- TaPtTe$_{5}$ (Cmcm), structure optimized with r2SCAN, axes chosen so that c > b > a: LAK + Boltzmann transport with a constant mean free path (remark: not checked against measurements; without dispersion, so weakly bound layers or chains may lie too far apart) transverse ordinary magnetoresistance Δρ/ρ$_{0}$ (three-axis mean, B × mean free path = 100 T·nm) 2.4 %, transverse ordinary magnetoresistance Δρ/ρ$_{0}$ (three-axis mean, B × mean free path = 1000 T·nm) 61 %, longitudinal Lorentz-force magnetoresistance Δρ/ρ$_{0}$ (three-axis mean, B × mean free path = 100 T nm) 1.1 %, longitudinal Lorentz-force magnetoresistance Δρ/ρ$_{0}$ (three-axis mean, B × mean free path = 1000 T nm) 14 %
- Heusler MgNi2In (Fm-3m), r2SCAN structure: r2SCAN + SOC + Boltzmann transport with a constant mean free path (remark: not checked against measurements) transverse ordinary magnetoresistance Δρ/ρ$_{0}$ (three-axis mean, B × mean free path = 100 T·nm) 1.0 %, transverse ordinary magnetoresistance Δρ/ρ$_{0}$ (three-axis mean, B × mean free path = 1000 T·nm) 24 %, longitudinal Lorentz-force magnetoresistance Δρ/ρ$_{0}$ (three-axis mean, B × mean free path = 100 T nm) 0.15 %, longitudinal Lorentz-force magnetoresistance Δρ/ρ$_{0}$ (three-axis mean, B × mean free path = 1000 T nm) 4.3 %
- C15 MgCu$_{2}$, DFT-r2SCAN optimised crystal structure: PBEsol + Boltzmann transport with a constant mean free path (remark: not checked against measurements) transverse ordinary magnetoresistance Δρ/ρ$_{0}$ (three-axis mean, B × mean free path = 100 T·nm) 3.1 %, transverse ordinary magnetoresistance Δρ/ρ$_{0}$ (three-axis mean, B × mean free path = 1000 T·nm) 52 %, longitudinal Lorentz-force magnetoresistance Δρ/ρ$_{0}$ (three-axis mean, B × mean free path = 100 T nm) 1.3 %, longitudinal Lorentz-force magnetoresistance Δρ/ρ$_{0}$ (three-axis mean, B × mean free path = 1000 T nm) 23 %
- δ-Ga (R-3m), DFT-r2SCAN optimised crystal structure: LAK + Boltzmann transport with a constant mean free path (remark: not checked against measurements) transverse ordinary magnetoresistance Δρ/ρ$_{0}$ (three-axis mean, B × mean free path = 100 T·nm) 9.2 %, transverse ordinary magnetoresistance Δρ/ρ$_{0}$ (three-axis mean, B × mean free path = 1000 T·nm) 120 %, longitudinal Lorentz-force magnetoresistance Δρ/ρ$_{0}$ (three-axis mean, B × mean free path = 100 T nm) 5.3 %, longitudinal Lorentz-force magnetoresistance Δρ/ρ$_{0}$ (three-axis mean, B × mean free path = 1000 T nm) 54 %
- β-PdCu, DFT-r2SCAN optimised crystal structure: r2SCAN + Boltzmann transport with a constant mean free path (remark: not checked against measurements) transverse ordinary magnetoresistance Δρ/ρ$_{0}$ (three-axis mean, B × mean free path = 100 T·nm) 1.4 %, transverse ordinary magnetoresistance Δρ/ρ$_{0}$ (three-axis mean, B × mean free path = 1000 T·nm) 27 %, longitudinal Lorentz-force magnetoresistance Δρ/ρ$_{0}$ (three-axis mean, B × mean free path = 100 T nm) 0.65 %, longitudinal Lorentz-force magnetoresistance Δρ/ρ$_{0}$ (three-axis mean, B × mean free path = 1000 T nm) 8.4 %
- TaNiAs (Pnma), DFT-r2SCAN optimised structure, b$_{0}$ < a$_{0}$ < c$_{0}$: HSE06 + Boltzmann transport with a constant mean free path (remark: not checked against measurements) transverse ordinary magnetoresistance Δρ/ρ$_{0}$ (three-axis mean, B × mean free path = 100 T·nm) 9.2 %, transverse ordinary magnetoresistance Δρ/ρ$_{0}$ (three-axis mean, B × mean free path = 1000 T·nm) 230 %, longitudinal Lorentz-force magnetoresistance Δρ/ρ$_{0}$ (three-axis mean, B × mean free path = 100 T nm) 4.6 %, longitudinal Lorentz-force magnetoresistance Δρ/ρ$_{0}$ (three-axis mean, B × mean free path = 1000 T nm) 50 %
- CrB-type NiB, at the r2SCAN equilibrium geometry, lattice constants ordered a < c < b: r2SCAN + Boltzmann transport with a constant mean free path (remark: not checked against measurements) transverse ordinary magnetoresistance Δρ/ρ$_{0}$ (three-axis mean, B × mean free path = 100 T·nm) 0.69 %, transverse ordinary magnetoresistance Δρ/ρ$_{0}$ (three-axis mean, B × mean free path = 1000 T·nm) 20 %, longitudinal Lorentz-force magnetoresistance Δρ/ρ$_{0}$ (three-axis mean, B × mean free path = 100 T nm) 0.63 %, longitudinal Lorentz-force magnetoresistance Δρ/ρ$_{0}$ (three-axis mean, B × mean free path = 1000 T nm) 13 %
- BaIr$_{2}$B$_{2}$ (I4/mmm), DFT-r2SCAN optimised crystal structure: HSE06 + Boltzmann transport with a constant mean free path (remark: not checked against measurements) transverse ordinary magnetoresistance Δρ/ρ$_{0}$ (three-axis mean, B × mean free path = 100 T·nm) 1.4 %, transverse ordinary magnetoresistance Δρ/ρ$_{0}$ (three-axis mean, B × mean free path = 1000 T·nm) 46 %, longitudinal Lorentz-force magnetoresistance Δρ/ρ$_{0}$ (three-axis mean, B × mean free path = 100 T nm) 0.46 %, longitudinal Lorentz-force magnetoresistance Δρ/ρ$_{0}$ (three-axis mean, B × mean free path = 1000 T nm) 11 %
- BaNi$_{2}$Ge$_{2}$ (I4/mmm), DFT-r2SCAN optimised crystal structure: HSE06 + Boltzmann transport with a constant mean free path (remark: not checked against measurements) transverse ordinary magnetoresistance Δρ/ρ$_{0}$ (three-axis mean, B × mean free path = 100 T·nm) 0.92 %, transverse ordinary magnetoresistance Δρ/ρ$_{0}$ (three-axis mean, B × mean free path = 1000 T·nm) 25 %, longitudinal Lorentz-force magnetoresistance Δρ/ρ$_{0}$ (three-axis mean, B × mean free path = 100 T nm) 0.28 %, longitudinal Lorentz-force magnetoresistance Δρ/ρ$_{0}$ (three-axis mean, B × mean free path = 1000 T nm) 4.8 %
- La$_{5}$Ru$_{2}$ (C2/c), relaxed using the r2SCAN functional, b the shortest axis and a the longest: r2SCAN + SOC + Boltzmann transport with a constant mean free path (remark: not checked against measurements) transverse ordinary magnetoresistance Δρ/ρ$_{0}$ (three-axis mean, B × mean free path = 100 T·nm) 5.4 %, transverse ordinary magnetoresistance Δρ/ρ$_{0}$ (three-axis mean, B × mean free path = 1000 T·nm) 120 %, longitudinal Lorentz-force magnetoresistance Δρ/ρ$_{0}$ (three-axis mean, B × mean free path = 100 T nm) 2.7 %, longitudinal Lorentz-force magnetoresistance Δρ/ρ$_{0}$ (three-axis mean, B × mean free path = 1000 T nm) 40 %
- SrIn (Fdd2), r2SCAN-relaxed structure, c < a < b: LAK + Boltzmann transport with a constant mean free path (remark: not checked against measurements; its Fermi surface is small, so slight doping could change this greatly) transverse ordinary magnetoresistance Δρ/ρ$_{0}$ (three-axis mean, B × mean free path = 100 T·nm) 4.0 %, transverse ordinary magnetoresistance Δρ/ρ$_{0}$ (three-axis mean, B × mean free path = 1000 T·nm) 140 %, longitudinal Lorentz-force magnetoresistance Δρ/ρ$_{0}$ (three-axis mean, B × mean free path = 100 T nm) 1.4 %, longitudinal Lorentz-force magnetoresistance Δρ/ρ$_{0}$ (three-axis mean, B × mean free path = 1000 T nm) 23 %
- ScPdGe (P-62m), DFT-r2SCAN optimised crystal structure: HSE06 + Boltzmann transport with a constant mean free path (remark: not checked against measurements) transverse ordinary magnetoresistance Δρ/ρ$_{0}$ (three-axis mean, B × mean free path = 100 T·nm) 1.9 %, transverse ordinary magnetoresistance Δρ/ρ$_{0}$ (three-axis mean, B × mean free path = 1000 T·nm) 45 %, longitudinal Lorentz-force magnetoresistance Δρ/ρ$_{0}$ (three-axis mean, B × mean free path = 100 T nm) 1.0 %, longitudinal Lorentz-force magnetoresistance Δρ/ρ$_{0}$ (three-axis mean, B × mean free path = 1000 T nm) 20 %
- CaNi4B (P6/mmm), r2SCAN structure: PBEsol + Boltzmann transport with a constant mean free path (remark: not checked against measurements) transverse ordinary magnetoresistance Δρ/ρ$_{0}$ (three-axis mean, B × mean free path = 100 T·nm) 1.5 %, transverse ordinary magnetoresistance Δρ/ρ$_{0}$ (three-axis mean, B × mean free path = 1000 T·nm) 44 %, longitudinal Lorentz-force magnetoresistance Δρ/ρ$_{0}$ (three-axis mean, B × mean free path = 100 T nm) 0.42 %, longitudinal Lorentz-force magnetoresistance Δρ/ρ$_{0}$ (three-axis mean, B × mean free path = 1000 T nm) 8.6 %
- BaRh2Ge2 (I4/mmm), r2SCAN structure: r2SCAN + Boltzmann transport with a constant mean free path (remark: not checked against measurements) transverse ordinary magnetoresistance Δρ/ρ$_{0}$ (three-axis mean, B × mean free path = 100 T·nm) 0.86 %, transverse ordinary magnetoresistance Δρ/ρ$_{0}$ (three-axis mean, B × mean free path = 1000 T·nm) 20 %, longitudinal Lorentz-force magnetoresistance Δρ/ρ$_{0}$ (three-axis mean, B × mean free path = 100 T nm) 0.22 %, longitudinal Lorentz-force magnetoresistance Δρ/ρ$_{0}$ (three-axis mean, B × mean free path = 1000 T nm) 5.5 %
- L12 LaPd3 (Pm-3m), r2SCAN structure: r2SCAN + Boltzmann transport with a constant mean free path (remark: not checked against measurements) transverse ordinary magnetoresistance Δρ/ρ$_{0}$ (three-axis mean, B × mean free path = 100 T·nm) 0.18 %, transverse ordinary magnetoresistance Δρ/ρ$_{0}$ (three-axis mean, B × mean free path = 1000 T·nm) 12 %, longitudinal Lorentz-force magnetoresistance Δρ/ρ$_{0}$ (three-axis mean, B × mean free path = 100 T nm) 0.23 %, longitudinal Lorentz-force magnetoresistance Δρ/ρ$_{0}$ (three-axis mean, B × mean free path = 1000 T nm) 14 %
- Pt$_{5}$TlSi (P4/mmm), DFT-r2SCAN optimised crystal structure: LAK + Boltzmann transport with a constant mean free path (remark: not checked against measurements) transverse ordinary magnetoresistance Δρ/ρ$_{0}$ (three-axis mean, B × mean free path = 100 T·nm) 1.6 %, transverse ordinary magnetoresistance Δρ/ρ$_{0}$ (three-axis mean, B × mean free path = 1000 T·nm) 40 %, longitudinal Lorentz-force magnetoresistance Δρ/ρ$_{0}$ (three-axis mean, B × mean free path = 100 T nm) 0.44 %, longitudinal Lorentz-force magnetoresistance Δρ/ρ$_{0}$ (three-axis mean, B × mean free path = 1000 T nm) 12 %
- Zr2SnC MAX phase (P63/mmc), r2SCAN structure: r2SCAN + Boltzmann transport with a constant mean free path (remark: not checked against measurements) transverse ordinary magnetoresistance Δρ/ρ$_{0}$ (three-axis mean, B × mean free path = 100 T·nm) 0.74 %, transverse ordinary magnetoresistance Δρ/ρ$_{0}$ (three-axis mean, B × mean free path = 1000 T·nm) 25 %, longitudinal Lorentz-force magnetoresistance Δρ/ρ$_{0}$ (three-axis mean, B × mean free path = 100 T nm) 0.32 %, longitudinal Lorentz-force magnetoresistance Δρ/ρ$_{0}$ (three-axis mean, B × mean free path = 1000 T nm) 7.5 %
- Pd5As (C2/m), r2SCAN structure, axes a < b < c: r2SCAN + SOC + Boltzmann transport with a constant mean free path (remark: not checked against measurements) transverse ordinary magnetoresistance Δρ/ρ$_{0}$ (three-axis mean, B × mean free path = 100 T·nm) 1.8 %, transverse ordinary magnetoresistance Δρ/ρ$_{0}$ (three-axis mean, B × mean free path = 1000 T·nm) 47 %, longitudinal Lorentz-force magnetoresistance Δρ/ρ$_{0}$ (three-axis mean, B × mean free path = 100 T nm) 1.0 %, longitudinal Lorentz-force magnetoresistance Δρ/ρ$_{0}$ (three-axis mean, B × mean free path = 1000 T nm) 27 %
- CaPdSn$_{2}$ (Cmcm), at the r2SCAN equilibrium geometry, lattice constants ordered a < c < b: r2SCAN + SOC + Boltzmann transport with a constant mean free path (remark: not checked against measurements) transverse ordinary magnetoresistance Δρ/ρ$_{0}$ (three-axis mean, B × mean free path = 100 T·nm) 1.7 %, transverse ordinary magnetoresistance Δρ/ρ$_{0}$ (three-axis mean, B × mean free path = 1000 T·nm) 36 %, longitudinal Lorentz-force magnetoresistance Δρ/ρ$_{0}$ (three-axis mean, B × mean free path = 100 T nm) 0.58 %, longitudinal Lorentz-force magnetoresistance Δρ/ρ$_{0}$ (three-axis mean, B × mean free path = 1000 T nm) 14 %
- Sc3TlB (Pm-3m), r2SCAN structure: r2SCAN + Boltzmann transport with a constant mean free path (remark: not checked against measurements) transverse ordinary magnetoresistance Δρ/ρ$_{0}$ (three-axis mean, B × mean free path = 100 T·nm) 0.37 %, transverse ordinary magnetoresistance Δρ/ρ$_{0}$ (three-axis mean, B × mean free path = 1000 T·nm) 11 %, longitudinal Lorentz-force magnetoresistance Δρ/ρ$_{0}$ (three-axis mean, B × mean free path = 100 T nm) 0.12 %, longitudinal Lorentz-force magnetoresistance Δρ/ρ$_{0}$ (three-axis mean, B × mean free path = 1000 T nm) 3.9 %
- Y$_{2}$Ni$_{3}$Si$_{5}$ (Ibam), r2SCAN-relaxed structure, c < a < b: HSE06 + Boltzmann transport with a constant mean free path (remark: not checked against measurements) transverse ordinary magnetoresistance Δρ/ρ$_{0}$ (three-axis mean, B × mean free path = 100 T·nm) 4.3 %, transverse ordinary magnetoresistance Δρ/ρ$_{0}$ (three-axis mean, B × mean free path = 1000 T·nm) 90 %, longitudinal Lorentz-force magnetoresistance Δρ/ρ$_{0}$ (three-axis mean, B × mean free path = 100 T nm) 2.0 %, longitudinal Lorentz-force magnetoresistance Δρ/ρ$_{0}$ (three-axis mean, B × mean free path = 1000 T nm) 33 %
- α-MoSi$_{2}$ (I4/mmm), DFT-r2SCAN optimised crystal structure: LAK + Boltzmann transport with a constant mean free path (remark: not checked against measurements) transverse ordinary magnetoresistance Δρ/ρ$_{0}$ (three-axis mean, B × mean free path = 100 T·nm) 0.51 %, transverse ordinary magnetoresistance Δρ/ρ$_{0}$ (three-axis mean, B × mean free path = 1000 T·nm) 32 %, longitudinal Lorentz-force magnetoresistance Δρ/ρ$_{0}$ (three-axis mean, B × mean free path = 100 T nm) 0.011 %, longitudinal Lorentz-force magnetoresistance Δρ/ρ$_{0}$ (three-axis mean, B × mean free path = 1000 T nm) 0.41 %
- BaAg$_{2}$ (P6/mmm), DFT-r2SCAN optimised crystal structure: LAK + Boltzmann transport with a constant mean free path (remark: not checked against measurements) transverse ordinary magnetoresistance Δρ/ρ$_{0}$ (three-axis mean, B × mean free path = 100 T·nm) 1.2 %, transverse ordinary magnetoresistance Δρ/ρ$_{0}$ (three-axis mean, B × mean free path = 1000 T·nm) 46 %, longitudinal Lorentz-force magnetoresistance Δρ/ρ$_{0}$ (three-axis mean, B × mean free path = 100 T nm) 0.79 %, longitudinal Lorentz-force magnetoresistance Δρ/ρ$_{0}$ (three-axis mean, B × mean free path = 1000 T nm) 14 %
- NiAs-type NiBi (P6$_{3}$/mmc), DFT-r2SCAN optimised crystal structure: r2SCAN + SOC + Boltzmann transport with a constant mean free path (remark: not checked against measurements) transverse ordinary magnetoresistance Δρ/ρ$_{0}$ (three-axis mean, B × mean free path = 100 T·nm) 1.0 %, transverse ordinary magnetoresistance Δρ/ρ$_{0}$ (three-axis mean, B × mean free path = 1000 T·nm) 34 %, longitudinal Lorentz-force magnetoresistance Δρ/ρ$_{0}$ (three-axis mean, B × mean free path = 100 T nm) 0.34 %, longitudinal Lorentz-force magnetoresistance Δρ/ρ$_{0}$ (three-axis mean, B × mean free path = 1000 T nm) 11 %
- TaNiTe$_{2}$ (Pmna), r2SCAN-relaxed structure, c < b < a: r2SCAN + SOC + Boltzmann transport with a constant mean free path (remark: not checked against measurements; without dispersion, so weakly bound layers or chains may lie too far apart) transverse ordinary magnetoresistance Δρ/ρ$_{0}$ (three-axis mean, B × mean free path = 100 T·nm) 2.1 %, transverse ordinary magnetoresistance Δρ/ρ$_{0}$ (three-axis mean, B × mean free path = 1000 T·nm) 61 %, longitudinal Lorentz-force magnetoresistance Δρ/ρ$_{0}$ (three-axis mean, B × mean free path = 100 T nm) 0.54 %, longitudinal Lorentz-force magnetoresistance Δρ/ρ$_{0}$ (three-axis mean, B × mean free path = 1000 T nm) 13 %
- Hf$_{9}$Ni$_{11}$ (I4/m), DFT-r2SCAN optimised crystal structure: r2SCAN + SOC + Boltzmann transport with a constant mean free path (remark: not checked against measurements) transverse ordinary magnetoresistance Δρ/ρ$_{0}$ (three-axis mean, B × mean free path = 100 T·nm) 3.7 %, transverse ordinary magnetoresistance Δρ/ρ$_{0}$ (three-axis mean, B × mean free path = 1000 T·nm) 100 %, longitudinal Lorentz-force magnetoresistance Δρ/ρ$_{0}$ (three-axis mean, B × mean free path = 100 T nm) 1.6 %, longitudinal Lorentz-force magnetoresistance Δρ/ρ$_{0}$ (three-axis mean, B × mean free path = 1000 T nm) 29 %
- hexagonal close-packed Re, DFT-r2SCAN optimised crystal structure: r2SCAN + SOC + Boltzmann transport with a constant mean free path (remark: not checked against measurements; the lattice has imaginary phonons at 295 K in one or more functionals) transverse ordinary magnetoresistance Δρ/ρ$_{0}$ (three-axis mean, B × mean free path = 100 T·nm) 1.2 %, transverse ordinary magnetoresistance Δρ/ρ$_{0}$ (three-axis mean, B × mean free path = 1000 T·nm) 30 %, longitudinal Lorentz-force magnetoresistance Δρ/ρ$_{0}$ (three-axis mean, B × mean free path = 100 T nm) 0.28 %, longitudinal Lorentz-force magnetoresistance Δρ/ρ$_{0}$ (three-axis mean, B × mean free path = 1000 T nm) 7.1 %
- BaPt$_{2}$Cd$_{4}$ (P4$_{2}$/mnm), DFT-r2SCAN optimised crystal structure: r2SCAN + Boltzmann transport with a constant mean free path (remark: not checked against measurements) transverse ordinary magnetoresistance Δρ/ρ$_{0}$ (three-axis mean, B × mean free path = 100 T·nm) 3.9 %, transverse ordinary magnetoresistance Δρ/ρ$_{0}$ (three-axis mean, B × mean free path = 1000 T·nm) 73 %, longitudinal Lorentz-force magnetoresistance Δρ/ρ$_{0}$ (three-axis mean, B × mean free path = 100 T nm) 1.4 %, longitudinal Lorentz-force magnetoresistance Δρ/ρ$_{0}$ (three-axis mean, B × mean free path = 1000 T nm) 24 %
- RhBi$_{3}$ (Pnma), DFT-r2SCAN optimised structure, b$_{0}$ < a$_{0}$ < c$_{0}$: r2SCAN + SOC + Boltzmann transport with a constant mean free path (remark: not checked against measurements; without dispersion, so weakly bound layers or chains may lie too far apart) transverse ordinary magnetoresistance Δρ/ρ$_{0}$ (three-axis mean, B × mean free path = 100 T·nm) 2.6 %, transverse ordinary magnetoresistance Δρ/ρ$_{0}$ (three-axis mean, B × mean free path = 1000 T·nm) 79 %, longitudinal Lorentz-force magnetoresistance Δρ/ρ$_{0}$ (three-axis mean, B × mean free path = 100 T nm) 0.74 %, longitudinal Lorentz-force magnetoresistance Δρ/ρ$_{0}$ (three-axis mean, B × mean free path = 1000 T nm) 15 %
- Rh$_{3}$Pb$_{2}$Se$_{2}$ (R-3m), DFT-r2SCAN optimised crystal structure: LAK + Boltzmann transport with a constant mean free path (remark: not checked against measurements) transverse ordinary magnetoresistance Δρ/ρ$_{0}$ (three-axis mean, B × mean free path = 100 T·nm) 0.78 %, transverse ordinary magnetoresistance Δρ/ρ$_{0}$ (three-axis mean, B × mean free path = 1000 T·nm) 25 %, longitudinal Lorentz-force magnetoresistance Δρ/ρ$_{0}$ (three-axis mean, B × mean free path = 100 T nm) 0.43 %, longitudinal Lorentz-force magnetoresistance Δρ/ρ$_{0}$ (three-axis mean, B × mean free path = 1000 T nm) 17 %
- Ir3Ge7-type Mo$_{3}$Sb$_{7}$, DFT-r2SCAN optimised crystal structure: LAK + Boltzmann transport with a constant mean free path (remark: not checked against measurements) transverse ordinary magnetoresistance Δρ/ρ$_{0}$ (three-axis mean, B × mean free path = 100 T·nm) 3.0 %, transverse ordinary magnetoresistance Δρ/ρ$_{0}$ (three-axis mean, B × mean free path = 1000 T·nm) 63 %, longitudinal Lorentz-force magnetoresistance Δρ/ρ$_{0}$ (three-axis mean, B × mean free path = 100 T nm) 1.8 %, longitudinal Lorentz-force magnetoresistance Δρ/ρ$_{0}$ (three-axis mean, B × mean free path = 1000 T nm) 27 %
- Y$_{2}$Ir$_{3}$Ge$_{5}$ (Ibam), r2SCAN-relaxed structure, c < a < b: LAK + Boltzmann transport with a constant mean free path (remark: not checked against measurements) transverse ordinary magnetoresistance Δρ/ρ$_{0}$ (three-axis mean, B × mean free path = 100 T·nm) 4.2 %, transverse ordinary magnetoresistance Δρ/ρ$_{0}$ (three-axis mean, B × mean free path = 1000 T·nm) 90 %, longitudinal Lorentz-force magnetoresistance Δρ/ρ$_{0}$ (three-axis mean, B × mean free path = 100 T nm) 2.0 %, longitudinal Lorentz-force magnetoresistance Δρ/ρ$_{0}$ (three-axis mean, B × mean free path = 1000 T nm) 25 %